With LDA, we obtain for BaAgCuSb<sub>2</sub> (space group P4/nmm) a volume of 24 Å³/atom.
With HSE06+D3(BJ), we obtain for SnH3Br (space group Pmn21) a theoretical smallest direct gap of 4.847 eV.
Calculations on A15 Ta<sub>3</sub>Au (space group Pm-3n) with LDA yield a density of states within about 0.2 eV of the Fermi level of 1.492 states/eV per atom.
Calculations on Sc<sub>4</sub>Co<sub>2</sub>NiZn (space group R-3m) (+4.5% uniaxial deformation along [1-100]) with PBEsol yield a density of states within about 0.2 eV of the Fermi level of 0.711 states/eV per atom, an energy relative to the unstrained cell of 11.11 meV/atom and a uniaxial stress, positive in tension of 4.951 GPa.